Computed values

With hybrid DFT (HSE06), we obtain for Hf_Al–Zr_Al in α-Al2O3 (R-3c) (charge -1, spin 1/2, about C1 symmetry, nucleus: Al with 6 O at 1.82 to 1.99 Å, 3.5 Å from the atom with the most spin) a quadrupole coupling eQVzz/h of ²⁷Al of -4.09 MHz, a field-gradient asymmetry η of 0.43, a net spin on the atom (in its Voronoi cell) of 0.005 electrons, a net s spin on the atom (in its PAW sphere) of 0.002 electrons and a net d spin on the atom (in its PAW sphere) of 0.001 electrons.
Calculations on Al on Ga's site next to Fe on Ga's site in β-Ga2O3 (C2/m) (charge +1, spin 2, on the Ga site with 6 O at a mean 2.00 Å and the Ga site with 6 O at a mean 2.00 Å, about C1 symmetry, nucleus: Al with 6 O at 1.87 to 1.99 Å, part of the defect, 3.07 Å from the atom with the most spin) with DD-PBE0 on HSE06 geometries (remark: the ground state is unsure) yield a quadrupole coupling eQVzz/h of ²⁷Al of 5.28 MHz and a net spin on the atom (in its Voronoi cell) of 0.003 electrons.
With DD-PBE0 on HSE06 geometries, we obtain for S_N–S_N in wurtzite AlN (P6_3mc) (charge -1, spin 1/2, about Cs symmetry, nucleus: Al with 4 N at 1.86 to 1.89 Å, 4.96 Å from the atom with the most spin, mean of 2 alike) a quadrupole coupling eQVzz/h of ²⁷Al of -1.84 MHz and a net spin on the atom (in its Voronoi cell) of 0.009 electrons.